Calculated properties

With rev-vdW-DF2, we obtain for HfO6Ti2 in C2, No. 5 a theoretical E_g (direct) of 3.787 eV.